With HSE06 on r2SCAN geometries, we obtain for InN (P6₃mc) (WZ, [21̄1̄0] tension, other σ_ij = 0) (remark: the same calculation in r2SCAN missed its lab check) an ideal tensile strength (estimated at r2SCAN's peak strain) of 21.8 GPa.